crystal  symmetry  method  remark  result
PuPbLiCl6  #163  r2SCAN+rVV10  -  μ_Pu 4.70 μB
CsLi6NbO6  R-3m  DFT (r2SCAN)  -  CBM effective mass 3.30 m_e
HoPbCsBr6  #149  r2SCAN+rVV10  4f levels left out  calculated Eg^dir 4.37 eV
Sr5Mg2In  Pbam  DFT (r2SCAN)  -  formation enthalpy -0.1 eV/atom